bond cleavage in isolated Ru(O2CH)3⁻ giving Ru(O2CH)2 + O2CH⁻ by ωB97M-V//ωB97X-D3(BJ) (remark: not checked against measurements) => D(0 K) 2.24 eV